When NdFeO3 [Pnma] is calculated with a study of an altermagnet's splitting in HSE06 (with r2SCAN's k-mesh correction) (remark: from a coarse k-mesh), the average altermagnetic spin splitting (HSE06) is 0.008 eV.

When VCuLiF7 [C2/c] is calculated with a test of r2SCAN+U's magnetic order (no splitting calculated) (remark: not an altermagnet, but too close in energy to one to be ranked), the average altermagnetic spin splitting (HSE06) is 0.000 eV.